First-principles data

A vanadium-on-Al substitution in zincblende aluminium antimonide was studied in r²SCAN+rVV10, where its V–Sb nearest-neighbour bond length for charge 0 equals 2.67 Å, its V displacement from the ideal lattice site, charge state 0 equals 0.10 Å, its V–Sb nearest-neighbour bond length for charge -1 equals 2.68 Å and its V displacement from the ideal lattice site, charge state -1 equals 0.13 Å.